First-principles data

CH3CH2CH2CH2* → CH3CH2CH2CH* + H* on Al/Ru-terminated RuAl(110) was studied in rev-vdW-DF2 (remark: not checked against measurements), where its surface reaction energy ΔE, each adsorbate in its own cell equals -0.29 eV.